| Crystal | Space group | Case | Functional | Result |
|---|---|---|---|---|
| BiTaN2S | P-6m2, no. 187 | Pb_Bi center, 16.7% Pb | LAK | density of states N(E) averaged over approximately E_F ± 0.4 eV 0.150 states/eV per atom |
| MgZn2O3 | Cmc21 | - | PBE | unit-cell edge length a 3.296 Å; cell length b 17.03 Å; length of lattice vector c 5.249 Å; ρ_calc 4.578 g/cm3; mean nearest-neighbour distance 1.991 Å; mean bond length at the Mg site for 4-fold coordination 1.986 Å |